crystal	space group	system	method	remark	result	experiment
rocksalt silver(I) chloride	#225	Au atom occupying an Ag lattice site, 1 in 16	PBEsol	-	computed widest gap in the density of states around E_F 0.350 eV; computed highest occupied to lowest unoccupied eigenvalue gap 0.350 eV	undoped AgCl (rock-salt, Fm-3m): band gap 3.2 eV (300 K, indirect)
PbGeS3	P21/c	sheet, 1 layer	rev-vdW-DF2	-	cleavage energy 0.40 J m-2	-
MoSeTe	P-6m2	neutral Te vacancy, 24-atom cell, from the pure elements	r2SCAN	doubtful: it includes the strain energy of another functional's geometry	formation energy 2.13 eV	-
HfGeO4 (hafnium germanate)	#13	-	optB88-vdW	-	average electron effective mass 0.50 m_e	-